First-principles data

We ran r²SCAN on Mg_Ga-Va_As in GaAs (gallium(III) arsenide) (net charge -2 e) and found that its Bader charge on a single As atom at 4.1 Å from the defect centre is -0.68 e, its mean QTAIM charge q(Ga) of 2 atoms 4.2 Å from the centre of the defect is 0.65 e, its Bader charge on a single Ga atom at 4.3 Å from the defect centre is 0.65 e, its Bader charge on a single As atom at 4.5 Å from the defect centre is -0.66 e and its mean QTAIM charge q(As) of 2 atoms 4.8 Å from the centre of the defect is -0.67 e.
We ran PBEsol on rescaled r²SCAN geometries on a free-standing [100] nanowire (d = 1.32 nm) of ZrSi2 (zirconium disilicide) (Cmcm) (30-atom Zr10Si20 repeat unit, axial transport at 300 K) (remark: not checked against measurements; partly reconstructed from the ideal cut) and found that its Sharvin conductance is 3.67 G₀, its area-specific ballistic conductance G_bal/A is 0.212 ×10¹⁵ S/m², its ballistic G/A as a fraction of the bulk value is 0.624 and its (σ/τ)/(σ/τ)_bulk at equal constant τ is 0.249.
We ran r²SCAN on HSE06 geometries on C_O in beta-gallia (charge -1, spin 1/2, on the O site with 3 Ga at a mean 1.87 Å, about Cs symmetry, nucleus: Ga with 1 C at 1.87 Å and 3 O at 1.87 to 1.91 Å, 1.87 Å from the atom with the most spin, mean of 2 alike) (remark: the isotropic part lacks core polarization; in a test radical the isotropic part was over 25% off the all-electron value) and found that its Fermi contact term for ⁶⁹Ga is -198 MHz and its axial hyperfine coupling constant b of ⁶⁹Ga (with A∥ = a + 2b) is 7.51 MHz.
When the reaction CoCp2(g) + CH3OH(g) → Co(s) + 2 CpH(g) + HCHO(g) is calculated with rev-vdW-DF2 (remark: this method missed its lab check, putting depositions too far uphill), the reaction energy (electronic) is 0.79 eV, the Gibbs free energy of reaction at 200 °C and 1 bar partial pressure of each gas is -0.05 eV, the Gibbs free energy of reaction at 300 °C and 1 bar partial pressure of each gas is -0.20 eV and the Gibbs free energy of reaction at 400 °C and 1 bar partial pressure of each gas is -0.35 eV.